Calculated properties

W(110), with half a layer of O in threefold hollows (2×1) versus amorphous Si3N4 with 4.3 NH2 and 4.3 NH per nm², initial uptake of MoF6 with no inhibitor, p_precursor = 10 Pa | transition-state theory on r2SCAN+rVV10 (no better than guessing on published processes) (remark: this method missed its lab check on sticking probabilities; first steps on ideal surfaces, not a film's selectivity; one patch of a glass that a learned potential made; the limits are for a further step that takes 1 s or no time; the slab has a lower form; this approach missed its lab check on selectivity) | lower limit of log10 of the uptake rate on O-covered W over that on Si3N4 (400 °C): -0.8 | lower limit of log10 of the uptake rate on O-covered W over that on Si3N4 (550 °C): -2.7 | upper limit of log10 of the uptake rate on O-covered W over that on Si3N4 (400 °C): 1.0 | upper limit of log10 of the uptake rate on O-covered W over that on Si3N4 (550 °C): 1.7